First-principles data

Within PET-OMAD-S (machine-learned potential), Ag4Br3Cl (space group Pm-3m) is found to have an isotropic shear modulus μ (Hill approximation) of 9.18 GPa, a VRH-averaged elastic modulus E of 25.97 GPa, a formation energy referenced to the Fm-3m phases of AgBr and AgCl of 3.915 meV atom⁻¹, a Voigt-Reuss-Hill Poisson ratio ν_VRH of 0.415, a longitudinal wave velocity of the polycrystalline aggregate of 3.094 km/s and a vt (polycrystal) of 1.179 km/s. Within DFT-r2SCAN, a (1 1 0)-oriented surface of Pd5Ti3 (space group P4/mmm) (d_slab = 7.0 Å) (remark: doubtful: it includes the strain energy of another functional's geometry) is found to have an E_surf of 1.65 J m-2. Within rev-vdW-DF2, a nanosheet of GeBiSbSe4 (space group R3m) (1-layer) is found to have a formation enthalpy of -0.23 eV atom⁻¹. Zn2Mg3O5 (space group C2/m) was studied in MACE-MPA-0 (machine-learned potential) (remark: without LO-TO splitting), where its top zone-centre optical mode equals 523 cm-1. Within DFT (LDA), a (11-20)-oriented surface of A-type Y2O3 (d_slab = 11.0 Å) is found to have an ionization potential of 4.69 eV. Within SCAN, a (11-20)-oriented surface of CdHgSTe (space group P3m1) (d_slab = 4.4 Å) is found to have an ionization potential of 5.78 eV. Within DFT-r2SCAN, a (1 1 0)-oriented surface of AuCo (space group P4/mmm) (d_slab = 5.9 Å) is found to have a mean density of states in a window of roughly ±0.2 eV centred on EF of 0.657 states/eV per atom, a DOS spin polarization near EF of -52.02 % and a maximum local spin moment of 2.081 Bohr magnetons. A Co-on-Cr substitution in NbCrS4 (space group P-6m2) (1 of 4 replaced) was studied in rVV10 (remark: doubtful: the cells may be in different spin or electronic states, so their differences needn't come from the stated change), where its relative change in mean atomic volume equals 1.016 %. Within DFT-r2SCAN, pyrite-type PtSb2 (space group Pa-3) is found to have a mean density of states in a window of roughly ±0.4 eV centred on EF of 0.136 states/eV per atom. Within AM05, a W-on-Mo substitution in orthorhombic Mo2C (12.5% W doping) is found to have a mean density of states in a window of roughly ±0.4 eV centred on EF of 0.535 states/eV per atom. Within DFT-r2SCAN, the neutral Li interstitial in cristobalite-type BPO4 (space group I-4) (calculated in a cell of 30 atoms) is found to have a maximum host-atom displacement Δr_max of 0.084 Å. In experiments on the (111) surface of Ni (Fm-3m), the work function is 5.22 eV (fcc, single crystal, (111) face, thermionic emission). A (1 1 1)-oriented surface of Ni (d_slab = 10.0 Å) was studied in DFT-PBEsol, where its E_vac − EF equals 5.23 eV. Pb substituting for Sb (site 2 of 4) in Sb4S5Se (space group P1) (1 in 12) was studied in SevenNet-0+D3(BJ) (machine-learned potential), where its energy of substitution equals -0.48 eV. A Pt-on-Ag substitution in Al2AgNiRu (space group I4mm) (1 of 5 replaced) was studied in DFT-PBEsol, where its cell length a equals 2.967 Å, its unit-cell edge length c equals 15.15 Å, its average nearest-neighbor distance at the 14-coordinate dopant site equals 2.804 Å and its relative change in mean atomic volume equals -0.620 %. Within DFT-r2SCAN, AlCrTaC (space group P-3m1) is found to have a cell length a of 2.979 Å and a unit-cell edge length c of 13.20 Å. A nanosheet of Sb2Se3 was studied in PBE+D3, where its formation enthalpy equals -0.17 eV atom⁻¹. In experiments on SnCs2I6 (Fm-3m), the ionisation energy is 5.92 eV (approximate value, X-ray photoelectron spectroscopy). A (1 1 1)-oriented surface of SnCs2I6 double perovskite (d_slab = 13.3 Å) was studied in DFT-PBE, where its ionization potential equals 5.62 eV. Pt3CaSrO8 (space group R3m) was studied in vdW-DF-cx (remark: doubtful: it includes the strain energy of another functional's geometry), where its formation energy referenced to the R-3m phases of Ca2Pt3O8 and Sr2Pt3O8 equals 4.847 meV atom⁻¹. Within DFT-PBEsol, the neutral O interstitial in Mn3MgF8 (space group Immm) (24-atom supercell, referenced to the pure elements) (remark: doubtful: it includes the strain energy of another functional's geometry) is found to have a formation enthalpy of 0.03 eV. Within revPBE, Al3As2P (space group Cmc21) is found to have a mean electronic dielectric constant ε∞ of 8.929. Within DFT-PBEsol, Cd5STe4 (space group Imm2) is found to have a formation enthalpy of -0.41 eV atom⁻¹. Within DFT-PBE, a neutral Ge-on-Si antisite in zinc-blende SiGe (space group F-43m) (32-atom cell, Si-rich) (remark: doubtful: it includes the strain energy of another functional's geometry) is found to have a formation enthalpy of -0.04 eV. Within DFT-r2SCAN, a Ga-on-Cd substitution in Zn2CdMgO4 (space group Amm2) (1 of 4 replaced) is found to have an energy of substitution of -1.57 eV. Si8Ge3C (space group Pm) was studied in DFT-PBEsol, where its formation enthalpy equals 0.38 eV atom⁻¹. Within r2SCAN+D3(BJ), a (0001)-oriented surface of Ga2Li3 (space group R-3m) (d_slab = 13.8 Å) (remark: doubtful) is found to have a mean density of states in a window of roughly ±0.2 eV centred on EF of 0.351 states/eV per atom. A nanosheet of SnHfSe2S2 was studied in DFT-PBEsol, where its ΔE_mix vs. isostructural 2D HfSnSe4 and 2D HfSnS4 equals 3.033 meV atom⁻¹. Within DFT-PBE, the (001) surface of W5Mo2 (space group C2/m) (10.5 Å film) is found to have an E_vac − EF of 3.93 eV. Experimentally, undoped Ga2O3 (α, corundum, R-3c) has a band gap of 5.1 eV. A Cd-on-Ga substitution in alpha-Ga2O3 (space group R-3c) (25% Cd doping) was studied in DFT-r2SCAN, where its calculated widest gap in the density of states around EF equals 2.450 eV and its calculated highest occupied to lowest unoccupied eigenvalue gap equals 0.000 eV. A (0 1 0)-oriented surface of SnGeO4 (space group P21/c) (d_slab = 4.6 Å) was studied in HSE03, where its E_vac − E_CBM equals 5.90 eV. Within DFT (LDA), a (1 1 0)-oriented surface of Zn2NiMn (space group P4/mmm) (d_slab = 5.6 Å) is found to have an E_surf of 2.02 J m-2. A nanosheet of SbVSe4 (space group P2/m) (1-layer) was studied in DFT-PBE, where its mean density of states in a window of roughly ±0.2 eV centred on EF equals 0.657 states/eV per atom and its maximum local spin moment equals 1.125 Bohr magnetons. A Sn-on-Sb substitution (site 1 of 3) in a sheet of BiSb3Se2Te4 (1 of 6 replaced) was studied in DFT-PBEsol (remark: doubtful: the moment doesn't fit the electron count, so bands are partly filled on this k-mesh), where its calculated widest gap in the density of states around EF equals 0.339 eV and its calculated highest occupied to lowest unoccupied eigenvalue gap equals 0.000 eV.